Simulation summary

formula	system	theory	remark	shortest interatomic distance from Ir [Å]
Ir atom inserted into amorphous Na₂Si₂O₅	charge -1, mean over cells' lowest sites	DFT-r2SCAN	this method missed its lab check; a learned potential made the glass	2.00